{"compound": "NiPt2O6", "space_group": "P-31m", "method": "r²SCAN+U", "Ni phonon band center [cm-1]": 194, "Pt phonon band center [cm-1]": 198, "O phonon band center [cm-1]": 482}
{"compound": "ZnMoTeO6", "space_group": "P21212", "method": "r²SCAN", "average ion-clamped dielectric constant": 4.60, "orientationally averaged static dielectric constant ε(0)": 15.8, "average polar phonon energy [meV]": 62, "mean phonon frequency [meV]": 44}
{"compound": "OsPS", "space_group": "P2_1/c", "system": "temp. 300 K", "method": "r²SCAN", "lattice contribution to the thermal conductivity along a within one grain of size 100 nm [W/(m·K)]": 16, "intragranular κ_lat along the b axis (grain size 100 nm) [W/(m·K)]": 15, "c-axis κ_ph within one 100 nm crystallite [W/(m·K)]": 18}
{"compound": "B1 lead telluride", "method": "r²SCAN", "Fröhlich effective mass for holes [m0]": 0.13, "Fröhlich-model mass m* of conduction electrons [m0]": 0.16}
{"compound": "CaZnGe", "space_group": "P-6m2", "system": "electrons", "method": "HSE06 + SOC", "thermoelectric power (TEP) at 600 K with doping of 1e+18 per cubic centimetre [μV/K]": -10, "thermoelectric power (TEP) at 600 K with doping of 1e+19 per cubic centimetre [μV/K]": -10, "thermoelectric power (TEP) at 600 K with doping of 1e+20 per cubic centimetre [μV/K]": -11, "thermoelectric power (TEP) at 600 K with doping of 1e+21 per cubic centimetre [μV/K]": -13}
{"compound": "BaCaFeN2", "space_group": "C2/m", "system": "temp. 300 K", "method": "r²SCAN", "lattice heat conductivity [W/(m·K)]": 6.2, "isotopically pure lattice thermal conductivity [W/(m·K)]": 6.2, "lattice thermal conductivity κ_L for 100 nm grains [W/(m·K)]": 3.5, "lattice thermal diffusivity (D_lat) [mm²/s]": 3.5, "volumetric heat capacity at constant volume [MJ/(m³ K)]": 1.78, "mode-heat-capacity-weighted average anharmonic linewidth as a percentage of frequency": 1.9}
{"compound": "epsilon-vanadyl phosphate", "space_group": "Cc", "system": "electrons in the conduction band", "method": "r²SCAN + SOC", "thermoelectric power (TEP) at 600 K with doping of 1e+18 per cubic centimetre [μV/K]": -772, "thermoelectric power (TEP) at 600 K with doping of 1e+19 per cubic centimetre [μV/K]": -574, "thermoelectric power (TEP) at 600 K with doping of 1e+20 per cubic centimetre [μV/K]": -377, "thermoelectric power (TEP) at 600 K with doping of 1e+21 per cubic centimetre [μV/K]": -193}
{"compound": "CdZnSe2", "space_group": "P3m1", "method": "r²SCAN + SOC", "undoped electrical conductivity over relaxation time along the a axis at 600 K [×10¹⁸ per Ω m s]": 4.5e-05, "undoped electrical conductivity over relaxation time along the a axis at 900 K [×10¹⁸ per Ω m s]": 0.0037, "intrinsic c-axis conductivity normalised by the relaxation time τ at 600 K [×10¹⁸ per Ω m s]": 4.3e-05, "intrinsic c-axis conductivity normalised by the relaxation time τ at 900 K [×10¹⁸ per Ω m s]": 0.0036}